| compound | symmetry | system | functional | remark | work function [eV] |
|---|---|---|---|---|---|
| K2CuNbSe4 | Fddd | (100)-oriented surface, d_slab = 7.1 Å | rev-vdW-DF2 | doubtful: a missing or small moment may come from starting with too little spin, or none | 4.0 |